DFT results

Crystal & System & Method & Remark & Core-level O 1s binding-energy shift (relative to its element's mean in the defect-free film) [eV] \\
\hline
InGaZnO$_4$ in the amorphous state & O atom (neighbours Ga at 1.85 Å (which has 4 O), Zn at 2.05 Å (4 O), Zn at 2.13 Å (5 O), In at 2.15 Å (5 O); 3.01 Å from the defect) at an O vacancy (charge 0; the missing O was bonded to 1 In, 1 Ga and 1 Zn; nearest metals Ga at 1.8 Å, In at 2.1 Å, Zn at 2.4 Å, Ga at 2.8 Å and Ga at 3.2 Å) & r2SCAN ΔSCF & not checked against measurements; a learned potential made the glass; it may ionize in a larger cell & 0.26 \\